First-principles data

compound	system	method	d(Ir–C) at the transition state for the bond being cleaved [angstrom]	TS imaginary mode frequency with a frozen slab (absolute value) [cm^-1]	net charge on the adsorbate at the saddle point (Bader partitioning) [e]	zero-point energy contribution to the forward activation barrier [eV]
reaction IrO(cod)* → IrO* + cod* on Ir(211)	cod: 1,5-cyclooctadiene	rev-vdW-DF2	2.61	41	-0.42	-0.01